Simulation summary

We ran r2SCAN on a Ga atom (neighbours O at 1.81, 1.83 and 1.83 Å; nearest metal Zn at 2.91 Å; 1.77 Å from the defect) with the most spin in its sphere at an O vacancy with one H 4.0 Å away (charge 0; as H on metal; the missing O was bonded to 2 In and 2 Zn; the metals nearest to the vacant site are Ga at 1.8 Å, In at 2.0 Å, Zn at 2.1 Å, Zn at 2.8 Å and Zn at 3.3 Å) in amorphous multicomponent oxide with In, Ga and Zn cations in a mole ratio of 1:1:2 (remark: not checked against measurements; a learned potential made the glass; this method's Ga and In couplings were 30 to 70% too small in two measured radicals; the isotropic part lacks core polarization; this form is never the stable one in HSE06) and found that its Fermi contact term of the ⁶⁹Ga nucleus is 811 MHz, its gallium-69 principal hyperfine value of least magnitude is 757 MHz, its principal ⁶⁹Ga hyperfine coupling constant of intermediate magnitude is 760 MHz and its principal ⁶⁹Ga HFCC (largest in magnitude) is 917 MHz.

We ran r2SCAN on the metal with the most spin at an O vacancy holding one H (charge 0; with one electron trapped on metals) in amorphous Ga2O3 (remark: not checked against measurements; a learned potential made the glass; this method's Ga and In couplings were 30 to 70% too small in two measured radicals; the isotropic part lacks core polarization; such forms are almost never the stable ones; some sites may ionize in a larger cell) and found that its isotropic ⁶⁹Ga hyperfine coupling (mean over the 8 sites where it's bonded to 4 O) is 2675 MHz.

When a Ga atom (neighbours O at 1.81, 1.83, 1.86 and 1.87 Å; nearest metal Zn at 3.13 Å; 6.2 Å from the defect) at an O vacancy holding one H (charge 0; as H on metal; the missing O was bonded to 2 Ga and 1 Zn; nearest metals Ga at 1.8 Å, Ga at 1.8 Å, Zn at 2.2 Å, Ga at 3.0 Å and Zn at 3.1 Å) in gallium zinc oxide (amorphous, 2 Ga per 1 Zn) is calculated with LAK on r2SCAN geometries (remark: not checked against measurements; a learned potential made the glass; the isotropic part lacks core polarization; this form is never the stable one in HSE06), the Fermi contact term of the ⁶⁹Ga nucleus is 42.5 MHz, the gallium-69 principal hyperfine value of least magnitude is 40.6 MHz, the principal ⁶⁹Ga hyperfine coupling constant of intermediate magnitude is 41.0 MHz and the principal ⁶⁹Ga HFCC (largest in magnitude) is 45.8 MHz.

When a Ga atom (neighbours O at 1.86, 1.87, 1.93, 1.95 and 2.17 Å; nearest metal Ga at 2.86 Å; 4.17 Å from the defect) at an O vacancy with one H 2.1 Å away (charge 0; as H on metal; the missing O was bonded to 3 Ga; the metals nearest to the vacant site are Ga at 1.7 Å, Ga at 2.2 Å, Ga at 2.4 Å, Ga at 3.2 Å and Ga at 3.4 Å) in indium gallium oxide (amorphous, 1 In per 5 Ga) is calculated with LAK on r2SCAN geometries (remark: not checked against measurements; a learned potential made the glass; the isotropic part lacks core polarization; this form is never the stable one in HSE06), the Fermi contact term of the ⁶⁹Ga nucleus is 36.6 MHz, the gallium-69 principal hyperfine value of least magnitude is 34.9 MHz, the principal ⁶⁹Ga hyperfine coupling constant of intermediate magnitude is 35.5 MHz and the principal ⁶⁹Ga HFCC (largest in magnitude) is 39.4 MHz.

When a Ga atom (neighbours O at 1.80, 1.82 and 1.86 Å; nearest metal Ga at 2.59 Å; 2.47 Å from the defect) at an O vacancy holding one H (charge 0; as H on metal; the missing O was bonded to 3 Ga; nearest metals Ga at 1.8 Å, Ga at 1.9 Å, Ga at 2.5 Å, Ga at 3.0 Å and Zn at 3.0 Å) in amorphous Ga-Zn oxide (Ga:Zn = 5:1) is calculated with HSE06 on r2SCAN geometries (remark: not checked against measurements; a learned potential made the glass; this method's Ga and In couplings were 30 to 70% too small in two measured radicals; the isotropic part lacks core polarization; this form is never the stable one in HSE06), the Fermi contact term of the ⁶⁹Ga nucleus is 396 MHz, the gallium-69 principal hyperfine value of least magnitude is 344 MHz, the principal ⁶⁹Ga hyperfine coupling constant of intermediate magnitude is 349 MHz and the principal ⁶⁹Ga HFCC (largest in magnitude) is 494 MHz.

We ran HSE06 on r2SCAN geometries on a Ga atom (neighbours O at 1.79, 1.81, 1.85 and 1.86 Å; nearest metal Ga at 3.16 Å; 2.74 Å from the defect) at an O vacancy holding one H (charge 0; as H on metal; the missing O was bonded to 3 Ga; nearest metals Ga at 1.6 Å, Ga at 2.2 Å, Ga at 2.6 Å, Ga at 2.8 Å and Ga at 3.1 Å) in indium gallium oxide (amorphous, 1 In per 2 Ga) (remark: not checked against measurements; a learned potential made the glass; this method's Ga and In couplings were 30 to 70% too small in two measured radicals; the isotropic part lacks core polarization; this form is never the stable one in HSE06) and found that its Fermi contact term of the ⁶⁹Ga nucleus is -22.6 MHz, its gallium-69 principal hyperfine value of least magnitude is -22.2 MHz, its principal ⁶⁹Ga hyperfine coupling constant of intermediate magnitude is -22.4 MHz and its principal ⁶⁹Ga HFCC (largest in magnitude) is -23.3 MHz.